Crystal, Symmetry, System, Method, Remark, Result
TaB2, P6/mmm, "one C atom captured by the Ta monovacancy, C with 3 B neighbours, host B displaced off lattice sites, vacancy formation included, C from CH4 releasing H2, removed Ta referenced to the pure element", r2SCAN, "not checked against measurements; the real crystal is probably full of vacancies, unlike this ideal one", heat of solution without zero-point correction 6.07 eV; ZPE-corrected solution energy 5.54 eV
"hydroxylated α-cristobalite SiO2(101) (single silanols, 4.9 OH/nm²)", -, "O atom (in C5CrO5; bonded to C; accepting an H bond from O; one of 4 alike) of the adsorbed product of the step Cr(CO)6 → Cr(CO)5* + CO, 0.61 nm⁻² coverage", HSE06 ΔSCF on r2SCAN+rVV10 geometries, not checked against measurements; the product may have lower forms, O 1s core-level shift (CLS) from the line of O bound to C in gas-phase Cr(CO)6 -1.09 eV
sinoite (Si2N2O), -, "Al–Al complex (AlSi–AlSi), charge 0, spin 1, about C1 symmetry, nucleus: Al with 1 O at 1.68 Å and 3 N at 1.79 to 1.89 Å, part of the defect, 1.86 Å from the atom with the most spin", r2SCAN on HSE06 geometries, the isotropic part lacks core polarization, a_iso(²⁷Al) -23.5 MHz; ²⁷Al dipolar hyperfine coupling b (A∥ = a_iso + 2b) -0.34 MHz
"SiH2I2* dissociation to SiH2I* + I* over Cl-precovered (10.3 nm⁻²), Si-terminated C54-TiSi2(111)", -, supercell area of 1.36 nm², harmonic transition-state theory on RPBE//rev-vdW-DF2, "the layer has a lower arrangement that the search missed; the barrier may be too high, as the path starts above the reactants' lowest state; the surface itself rearranges; counts from the reactant's rearranged layer; the top may be too high, as its layer is in a higher form than the reactant's; may include a further rebuilding of the surface; no saddle was found on the path", "log₁₀ of the reaction probability per gas-surface collision at 300 °C, without blocking by the layer -33.1"
Cl on O's site in amorphous Ga-Zn oxide (Ga:Zn = 5:1), -, mean over sites, HSE06, a learned potential made the glass; not checked against measurements, (-/+) defect level below the bottom of the conduction band 0.01 eV
bare β-Ga2O3(010), -, "reaction TiCl4 → TiCl3* + Cl* (dissociative adsorption), 1.37 nm² cell", r2SCAN+rVV10, not checked against measurements, "reaction energy ΔE, separated reactants → product, at the most favorable site found -4.51 eV"
amorphous indium gallium oxide with an atomic In:Ga ratio of 1:2, -, "O atom (bonded to 3 Ga; 2.72 Å from the defect) at an O vacancy holding two H (charge +2; as one H on metal and a hydroxyl; the missing O was bonded to 3 Ga; nearest metals Ga at 2.0 Å, Ga at 2.1 Å, Ga at 2.3 Å, Ga at 2.8 Å and Ga at 3.1 Å)", r2SCAN, "not checked against measurements; a learned potential made the glass; without the cell's charged background, about 0.2 eV higher per unit of positive charge; with the core hole its sign may differ", "initial-state O 1s binding energy relative to the average for oxygen in the defect-free film 0.31 eV; O 1s binding energy shift without final-state effects, relative to the same atom in the absence of the defect 0.21 eV"
AlEt3 adsorbed on bare GaN(10-10), -, "undissociated, 1.01 molecules/nm²", HSE06-D3//r2SCAN+rVV10, "not checked against measurements; counts from the monomer, though the vapour can be largely dimers; at best metastable, as a reacted form is lower in r2SCAN+rVV10", "adsorption energy, defined as E(adsorbate/surface) − E(surface) − E(free adsorbate) -3.07 eV"